With r²SCAN, we obtain for a sheet of Ga6TeSe2S3 a m_h* (harmonic average over directions) of 2.784 m_e.
Calculations on spinel MnRh2O4 with GGA-PBE (remark: doubtful) yield a m_h* (harmonic average over directions) of 2.029 m_e.
Calculations on ScInAlN3 [P3m1, no. 156] with GGA-PBE yield a m_h* (harmonic average over directions) of 0.709 m_e.
With r²SCAN+rVV10, we obtain for Zn2HfSnO6 [R3, no. 146] (under 16 GPa) a m_h* (harmonic average over directions) of 2.852 m_e.